amorphous mixed oxide of indium, gallium and zinc in the atomic proportions 2:3:1, In atom (neighbours O at 2.10, 2.15, 2.20, 2.21, 2.21 and 2.31 Å; nearest metal Ga at 2.88 Å; 4.53 Å from the defect) at an O vacancy (charge +1; the missing O was bonded to 2 In and 1 Ga; nearest metals Ga at 1.6 Å, In at 2.5 Å, In at 2.6 Å, Zn at 2.9 Å and Ga at 2.9 Å) | LAK on r2SCAN geometries (remark: a learned potential made the glass; this form is never the stable one in HSE06) | net s spin on the atom (in its PAW sphere): 0.002 electrons | net p spin on the atom (in its PAW sphere): 0.001 electrons | net d spin on the atom (in its PAW sphere): 0.000 electrons
a-InGaO (In:Ga = 1:5), H atom (neighbours Ga at 1.58 Å (which has 3 O), In at 2.10 Å (5 O); nearest O at 2.61 and 2.84 Å) at an O vacancy holding one H (charge 0; as H on metal; the missing O was bonded to 1 In and 2 Ga; nearest metals Ga at 1.8 Å, Ga at 2.0 Å, In at 2.1 Å, Ga at 3.6 Å and Ga at 3.6 Å) | LAK on r2SCAN geometries (remark: a learned potential made the glass; it may ionize in a larger cell; this form is never the stable one in HSE06) | net s spin on the atom (in its PAW sphere): 0.019 electrons
amorphous-phase InGaZnO4, O atom (neighbours Zn at 1.93 Å (which has 4 O), Zn at 1.93 Å (4 O), Ga at 1.97 Å (5 O), In at 2.34 Å (6 O); 2.74 Å from the defect) at interstitial H (charge 0; as H on metal; nearest metals Zn at 1.8 Å, Zn at 2.3 Å, In at 3.2 Å, Ga at 3.2 Å and In at 3.3 Å) | LAK on r2SCAN geometries (remark: a learned potential made the glass; the structure isn't a minimum in HSE06; this form is never the stable one in HSE06) | net s spin on the atom (in its PAW sphere): 0.002 electrons | net p spin on the atom (in its PAW sphere): 0.044 electrons
a-InGaO (In:Ga = 1:2), In atom (neighbours O at 2.07, 2.09, 2.10 and 2.14 Å; H at 1.93 Å; nearest metal Ga at 3.22 Å; 1.93 Å from the defect) at an O vacancy holding one H (charge 0; as H on metal; the missing O was bonded to 2 In and 1 Ga; nearest metals In at 1.8 Å, Ga at 1.9 Å, In at 2.4 Å, Ga at 3.2 Å and Ga at 3.3 Å) | r²SCAN (remark: a learned potential made the glass; it may ionize in a larger cell; this form is never the stable one in HSE06) | net s spin on the atom (in its PAW sphere): 0.035 electrons | net p spin on the atom (in its PAW sphere): 0.028 electrons | net d spin on the atom (in its PAW sphere): 0.010 electrons
a-GaZnO (Ga:Zn = 1:5), O atom (neighbours Ga at 1.85 Å (which has 4 O), Zn at 1.90 Å (3 O), Zn at 1.98 Å (4 O); 3.45 Å from the defect) at an O vacancy holding one H (charge 0; as H on metal; the missing O was bonded to 4 Zn; nearest metals Zn at 1.9 Å, Zn at 1.9 Å, Zn at 1.9 Å, Zn at 2.7 Å and Zn at 2.9 Å) | LAK on r2SCAN geometries (remark: a learned potential made the glass; it may ionize in a larger cell; this form is never the stable one in HSE06) | net s spin on the atom (in its PAW sphere): 0.007 electrons | net p spin on the atom (in its PAW sphere): 0.065 electrons
a-InZnO (In:Zn = 5:1), O atom (neighbours Zn at 1.90 Å (which has 4 O), Zn at 2.03 Å (4 O), Zn at 2.05 Å (4 O), In at 2.23 Å (6 O); 2.38 Å from the defect) at interstitial H (charge 0; as H on metal; nearest metals Zn at 1.9 Å, Zn at 2.8 Å, Zn at 3.0 Å, In at 3.0 Å and In at 3.1 Å) | LAK on r2SCAN geometries (remark: a learned potential made the glass; this form is never the stable one in HSE06) | net s spin on the atom (in its PAW sphere): 0.005 electrons | net p spin on the atom (in its PAW sphere): 0.084 electrons
amorphous mixed oxide of indium, gallium and zinc in the atomic proportions 2:1:2, In atom (neighbours O at 2.13, 2.19, 2.22, 2.22, 2.39 and 2.53 Å; nearest metal Zn at 2.92 Å; 4.74 Å from the defect) at interstitial H (charge 0; as H on metal; nearest metals Zn at 1.7 Å, Ga at 2.0 Å, In at 2.9 Å, In at 3.0 Å and Ga at 3.2 Å) | HSE06 on r2SCAN geometries (remark: a learned potential made the glass; the structure isn't a minimum in HSE06; this form is never the stable one in HSE06) | net s spin on the atom (in its PAW sphere): -0.002 electrons | net p spin on the atom (in its PAW sphere): 0.000 electrons | net d spin on the atom (in its PAW sphere): 0.001 electrons
amorphous mixed oxide of indium, gallium and zinc in the atomic proportions 1:3:2, Zn atom (neighbours O at 1.94, 1.97, 1.98 and 2.07 Å; nearest metal Ga at 2.94 Å; 4.92 Å from the defect) at an O vacancy (charge +1; the missing O was bonded to 1 In and 2 Ga; nearest metals Ga at 1.8 Å, Ga at 1.8 Å, In at 2.5 Å, Ga at 3.0 Å and Zn at 3.2 Å) | r²SCAN (remark: a learned potential made the glass; this form is never the stable one in HSE06) | net s spin on the atom (in its PAW sphere): 0.003 electrons | net p spin on the atom (in its PAW sphere): 0.003 electrons | net d spin on the atom (in its PAW sphere): 0.002 electrons
amorphous mixed oxide of indium, gallium and zinc in the atomic proportions 1:1:4, In atom (neighbours O at 2.11, 2.13, 2.14, 2.22 and 2.27 Å; H at 1.98 Å; nearest metal Zn at 3.15 Å; 1.98 Å from the defect) at interstitial H (charge 0; as H on metal; nearest metals Zn at 1.7 Å, In at 2.0 Å, Zn at 2.7 Å, In at 2.8 Å and Zn at 3.2 Å) | r²SCAN (remark: a learned potential made the glass; the structure isn't a minimum in HSE06; this form is never the stable one in HSE06) | net s spin on the atom (in its PAW sphere): -0.008 electrons | net p spin on the atom (in its PAW sphere): -0.002 electrons | net d spin on the atom (in its PAW sphere): 0.013 electrons
a-GaZnO (Ga:Zn = 2:1), Zn atom (neighbours O at 1.94, 1.95 and 2.00 Å; nearest metal Ga at 2.94 Å; 2.58 Å from the defect) at an O vacancy (charge +1; the missing O was bonded to 2 Ga and 2 Zn; nearest metals Ga at 2.2 Å, Ga at 2.3 Å, Zn at 2.4 Å, Zn at 2.6 Å and Ga at 3.5 Å) | HSE06 on r2SCAN geometries (remark: a learned potential made the glass; this form is never the stable one in HSE06) | net s spin on the atom (in its PAW sphere): 0.019 electrons | net p spin on the atom (in its PAW sphere): 0.024 electrons | net d spin on the atom (in its PAW sphere): 0.012 electrons
a-GaZnO (Ga:Zn = 1:2), O atom (neighbours Ga at 1.83 Å (which has 4 O), Zn at 1.87 Å (3 O), Zn at 1.97 Å (4 O); 2.94 Å from the defect) at an O vacancy (charge +1; the missing O was bonded to 1 Ga and 2 Zn; nearest metals Zn at 1.6 Å, Ga at 1.8 Å, Zn at 2.4 Å, Ga at 3.2 Å and Zn at 3.4 Å) | LAK on r2SCAN geometries (remark: a learned potential made the glass; this form is never the stable one in HSE06) | net s spin on the atom (in its PAW sphere): 0.003 electrons | net p spin on the atom (in its PAW sphere): 0.075 electrons
amorphous mixed oxide of indium, gallium and zinc in the atomic proportions 1:1:2, O atom (neighbours Ga at 1.93 Å (which has 3 O), Zn at 2.03 Å (4 O), In at 2.19 Å (5 O), In at 2.33 Å (7 O); 2.81 Å from the defect) at an O vacancy (charge +1; the missing O was bonded to 1 In, 1 Ga and 1 Zn; nearest metals Ga at 1.6 Å, In at 2.0 Å, Zn at 2.4 Å, Zn at 3.2 Å and Zn at 3.3 Å) | LAK on r2SCAN geometries (remark: a learned potential made the glass; this form is never the stable one in HSE06) | net s spin on the atom (in its PAW sphere): 0.006 electrons | net p spin on the atom (in its PAW sphere): 0.054 electrons